First-principles data

C15 MgZn2 (Fd-3m) by r2SCAN, for the best-conducting or the mean polarisation → energy of the lowest plasmon for the best-conducting or the mean polarisation 12.03 eV